DFT results

crystal & case & theory & remark & result \\
\hline
MoO2Cl2 + Al(C2H5)3 → MoO2(C2H5)Cl + Al(C2H5)2Cl ligand-exchange transition state in the gas phase & via the spin-singlet route & ωB97X-D3(BJ) & - & unsigned imaginary frequency νi 73 cm-1; bond length d_O–Al of the additional bond between the two reacting species 2.02 Å; O-Al MBO (additional reactant–reactant bond) 0.34; Hirshfeld group charge Q of the atoms originating from the first reactant 0.21 e \\
SiH2Cl2 + N2H4 → SiH2ClNHNH2 + HCl protolysis transition state in the gas phase & via the spin-singlet route & ωB97X-D3(BJ) & - & unsigned imaginary frequency νi 220 cm-1; Hirshfeld group charge Q of the atoms originating from the first reactant -0.24 e \\
the transition state of the gas-phase ligand exchange MoF6 + Al(N(CH3)2)3 → Mo(N(CH3)2)F5 + Al(N(CH3)2)2F & singlet path, step 2 of 2 & ωB97X-D3(BJ) & - & unsigned imaginary frequency νi 77 cm-1; Hirshfeld group charge Q of the atoms originating from the first reactant -0.11 e \\
transition state for CH3C(O)OH + Si(OCH3)(OSiH3)3 → Si(OH)(OSiH3)3 + CH3OC(CH3)O in the gas phase & singlet path; second reactant: a molecular model of a methoxy group; surface modeled: silica & ωB97X-D3(BJ) & - & unsigned imaginary frequency νi 670 cm-1; Hirshfeld group charge Q of the atoms originating from the first reactant -0.10 e \\
transition state of the gas-phase oxidative addition Ru(dmbd)(CO)2 + CH4 → RuH(dmbd)(CH3)(CO)2 & singlet path, step 1 of 2; dmbd: 2,3-dimethylbutadiene & ωB97X-D3(BJ) & - & unsigned imaginary frequency νi 253 cm-1; Hirshfeld group charge Q of the atoms originating from the first reactant 0.01 e \\
the transition state of the gas-phase reaction Hf(CH3O)(MeCp)2(CH3) + SiH3NHSiH3 → Hf(N(SiH3)2)(CH3O)(MeCp)2 + CH4 & singlet path; second reactant: a molecular model of an imide bridge; surface modeled: silicon nitride & ωB97X-D3(BJ) & - & unsigned imaginary frequency νi 1306 cm-1; bond length d_Hf–Si of the additional bond between the two reacting species 3.21 Å; Hf-Si MBO (additional reactant–reactant bond) 0.13; bond length d_Hf–H of the additional bond between the two reacting species 2.04 Å; Hf-H MBO (additional reactant–reactant bond) 0.24; bond length d_O–Si of the additional bond between the two reacting species 2.05 Å \\
the transition state of the gas-phase ligand exchange Ti(N(CH3)2)4 + SiH2Cl2 → Ti(N(CH3)2)3Cl + SiH2ClN(CH3)2 & singlet path & ωB97X-D3(BJ) & - & unsigned imaginary frequency νi 44 cm-1; Hirshfeld group charge Q of the atoms originating from the first reactant 0.40 e \\
transition state of the gas-phase oxidative addition Ir(MeCp) + CH3OH → IrH(CH3O)(MeCp) & via the spin-singlet route & ωB97X-D3(BJ) & - & unsigned imaginary frequency νi 1162 cm-1; Hirshfeld group charge Q of the atoms originating from the first reactant 0.01 e \\
transition state of the gas-phase reaction CH3C(O)OH + Si(NH2)4 → NH3 + Si(NH2)3(OC(O)(CH3)) & singlet path; second reactant: a molecular model of an amino group; surface modeled: silicon nitride & ωB97X-D3(BJ) & - & unsigned imaginary frequency νi 116 cm-1; Hirshfeld group charge Q of the atoms originating from the first reactant -0.26 e \\
SnCl4 + H → SnCl3 + HCl abstraction transition state in the gas phase & via the spin-doublet route & ωB97X-D3(BJ) & - & unsigned imaginary frequency νi 1120 cm-1; Hirshfeld group charge Q of the atoms originating from the first reactant -0.04 e; sum of atomic spin populations over the first reactant 0.42 \\
SiCl(CH3)3 + AlH3 → SiH(CH3)3 + AlH2Cl ligand-exchange transition state in the gas phase & via the spin-singlet route & ωB97X-D3(BJ) & - & unsigned imaginary frequency νi 197 cm-1; bond length d_Si–Al of the additional bond between the two reacting species 2.97 Å; Si-Al MBO (additional reactant–reactant bond) 0.17; Hirshfeld group charge Q of the atoms originating from the first reactant 0.10 e \\
transition state of the gas-phase protolysis Ru(EtCp)2 + N2H4 → Ru(NH2NH)(EtCp) + EtCpH & singlet path; EtCpH: 1-ethylcyclopentadiene & ωB97X-D3(BJ) & - & unsigned imaginary frequency νi 1559 cm-1; Hirshfeld group charge Q of the atoms originating from the first reactant -0.15 e \\
transition state of the gas-phase ligand exchange Ru(C2H5)Cp(CO)2 + AlH(CH3)2 → RuHCp(CO)2 + Al(C2H5)(CH3)2 & via the spin-singlet route & ωB97X-D3(BJ) & - & unsigned imaginary frequency νi 402 cm-1; bond length d_Ru–Al of the additional bond between the two reacting species 2.93 Å; Ru-Al MBO (additional reactant–reactant bond) 0.20; Hirshfeld group charge Q of the atoms originating from the first reactant 0.36 e \\
transition state of the gas-phase oxidative addition Ir(acac)(cod) + HCl → IrH(acac)(cod)Cl & singlet path; acac: acetylacetonate, cod: 1,5-cyclooctadiene & ωB97X-D3(BJ) & - & unsigned imaginary frequency νi 535 cm-1; Hirshfeld group charge Q of the atoms originating from the first reactant 0.19 e \\
the transition state of the gas-phase protolysis Rh(CH2CHCH2)3 + HI → Rh(CH2CHCH2)2I + CH3CHCH2 & singlet path & ωB97X-D3(BJ) & - & unsigned imaginary frequency νi 1102 cm-1; bond length d_Rh–H of the additional bond between the two reacting species 2.03 Å; Rh-H MBO (additional reactant–reactant bond) 0.17; Hirshfeld group charge Q of the atoms originating from the first reactant 0.39 e \\
the transition state of the gas-phase protolysis CoCp(CO)2 + HCl → CoCl(CO)2 + CpH & singlet path & ωB97X-D3(BJ) & - & unsigned imaginary frequency νi 755 cm-1; Hirshfeld group charge Q of the atoms originating from the first reactant 0.42 e \\
MoI4 + Si2H6 → MoHI3 + SiH3SiH2I ligand-exchange transition state in the gas phase & triplet pathway & ωB97X-V & - & unsigned imaginary frequency νi 188 cm-1; bond length d_Mo–Si of the additional bond between the two reacting species 2.63 Å; Mo-Si MBO (additional reactant–reactant bond) 0.48; bond length d_Mo–H of the additional bond between the two reacting species 2.02 Å; Mo-H MBO (additional reactant–reactant bond) 0.24; Hirshfeld group charge Q of the atoms originating from the first reactant -0.13 e \\
transition state of the gas-phase reaction HfCpCl3 + SiH(OSiH3)3 → Hf(Si(OSiH3)3)Cl3 + CpH & singlet path; second reactant: a molecular model of a hydride; surface modeled: silica & ωB97X-D3(BJ) & another of the model's groups binds in the highest saddle, which may lie too low & unsigned imaginary frequency νi 69 cm-1; bond length d_Hf–Si of the additional bond between the two reacting species 3.35 Å; Hf-Si MBO (additional reactant–reactant bond) 0.19; bond length d_Hf–H of the additional bond between the two reacting species 2.16 Å; Hf-H MBO (additional reactant–reactant bond) 0.24; Hirshfeld group charge Q of the atoms originating from the first reactant 0.17 e \\
the transition state of the gas-phase protolysis Mo(CH2CHCH2)Cp(CO)2 + HCl → Mo(CH2CHCH2)Cl(CO)2 + CpH & singlet path & ωB97X-D3(BJ) & - & unsigned imaginary frequency νi 264 cm-1; Hirshfeld group charge Q of the atoms originating from the first reactant 0.49 e \\
transition state of the gas-phase protolysis Ir(C2H4)2Cp + N2H4 → Ir(NH2NH)(C2H4)2 + CpH & via the spin-singlet route & ωB97X-D3(BJ) & - & unsigned imaginary frequency νi 596 cm-1; Hirshfeld group charge Q of the atoms originating from the first reactant 0.06 e \\
TS of the silylation AlCl3(g) + SiHCl3(g) → Al(SiCl3)Cl2(g) + HCl(g) & via the spin-singlet route & ωB97X-D3(BJ) & - & unsigned imaginary frequency νi 766 cm-1; bond length d_Al–H of the additional bond between the two reacting species 1.87 Å; Al-H MBO (additional reactant–reactant bond) 0.15; Hirshfeld group charge Q of the atoms originating from the first reactant -0.02 e \\
saddle point of the gas-phase MoOF4 + c-(NHSiH2NHSiH2) → MoO(NHSiH2NHSiH2F)F3 reaction & singlet path; second reactant: a molecular model of a silazane ring of two Si; surface modeled: silicon nitride & ωB97X-D3(BJ) & - & unsigned imaginary frequency νi 78 cm-1; Hirshfeld group charge Q of the atoms originating from the first reactant -0.14 e \\
transition state of the gas-phase ligand exchange Si(CH3)3(N(CH3)2) + Zn(C2H5)2 → Si(CH2CH3)(CH3)3 + Zn(N(CH3)2)(C2H5) & via the spin-singlet route & ωB97X-D3(BJ) & - & unsigned imaginary frequency νi 162 cm-1; Hirshfeld group charge Q of the atoms originating from the first reactant -0.11 e \\
the transition state of the gas-phase silylation WCl5 + SiH4 → W(SiH3)Cl4 + HCl & doublet path & ωB97X-D3(BJ) & - & unsigned imaginary frequency νi 300 cm-1; bond length d_W–H of the additional bond between the two reacting species 2.05 Å; W-H MBO (additional reactant–reactant bond) 0.13; Hirshfeld group charge Q of the atoms originating from the first reactant -0.09 e; sum of atomic spin populations over the first reactant 1.02 \\
Pt(CH2CHCH2)2 + N2H4 → Pt(CH2CHCH2)(NH2NH) + CH3CHCH2 protolysis transition state in the gas phase & via the spin-singlet route & ωB97X-D3(BJ) & - & unsigned imaginary frequency νi 1120 cm-1; Hirshfeld group charge Q of the atoms originating from the first reactant 0.05 e \\
the transition state of the gas-phase oxidative addition Ir(acac)(CO) + NH3 → IrH(acac)(NH2)(CO) & singlet path; acac: acetylacetonate & ωB97X-D3(BJ) & - & unsigned imaginary frequency νi 1036 cm-1; Hirshfeld group charge Q of the atoms originating from the first reactant 0.01 e \\
SiBr4 + AlH3 → SiHBr3 + AlH2Br ligand-exchange transition state in the gas phase & spin multiplicity 1, reaction step 2/2 & ωB97X-D3(BJ) & - & unsigned imaginary frequency νi 68 cm-1; bond length d_Si–Al of the additional bond between the two reacting species 2.93 Å; Si-Al MBO (additional reactant–reactant bond) 0.17; Hirshfeld group charge Q of the atoms originating from the first reactant -0.01 e \\
saddle point of the gas-phase MoO2Br2 + c-(CH2SiH2CH2SiH2) → MoO2(CH2SiH2CH2SiH2Br)Br reaction & singlet path; second reactant: a molecular model of a carbosilane ring of two Si; surface modeled: a low-k organosilicate & ωB97X-D3(BJ) & - & unsigned imaginary frequency νi 206 cm-1; bond length d_Mo–Si of the additional bond between the two reacting species 3.00 Å; Mo-Si MBO (additional reactant–reactant bond) 0.15; Hirshfeld group charge Q of the atoms originating from the first reactant -0.14 e \\
transition state of the gas-phase reaction Ru(tmm)(CO)2 + Si(OH)(NH2)3 → RuH(OSi(NH2)3)(tmm)(CO)2 & singlet path; second reactant: a molecular model of a silanol on nitride; surface modeled: silicon nitride; tmm: trimethylenemethane & ωB97X-D3(BJ) & - & unsigned imaginary frequency νi 889 cm-1; bond length d_C–H of the additional bond between the two reacting species 1.85 Å; C-H MBO (additional reactant–reactant bond) 0.18; Hirshfeld group charge Q of the atoms originating from the first reactant 0.26 e \\
the transition state of the gas-phase ligand exchange SiH2Cl2 + Al(N(CH3)2)3 → SiHCl2N(CH3)2 + AlH(N(CH3)2)2 & singlet path, step 2 of 2 & ωB97X-D3(BJ) & - & unsigned imaginary frequency νi 32 cm-1; bond length d_Si–Al of the additional bond between the two reacting species 2.67 Å; Si-Al MBO (additional reactant–reactant bond) 0.25; Hirshfeld group charge Q of the atoms originating from the first reactant -0.17 e \\
the transition state of the gas-phase ligand exchange Ru(Me-amd)2(CO)2 + Al(CH3)3 → Ru(Me-amd)(CH3)(CO)2 + Al(Me-amd)(CH3)2 & singlet path, step 1 of 2; Me-amd: N,N'-dimethylacetamidinate & ωB97X-D3(BJ) & - & unsigned imaginary frequency νi 117 cm-1; Hirshfeld group charge Q of the atoms originating from the first reactant 0.38 e \\
transition state of the gas-phase oxygen transfer Ir(acac)(CO) + N2O → IrO(acac)(CO) + N2 & triplet path; acac: acetylacetonate & ωB97X-D3(BJ) & - & unsigned imaginary frequency νi 264 cm-1; bond length d_Ir–N of the additional bond between the two reacting species 2.37 Å; Ir-N MBO (additional reactant–reactant bond) 0.36; Hirshfeld group charge Q of the atoms originating from the first reactant 0.30 e; sum of atomic spin populations over the first reactant 0.99 \\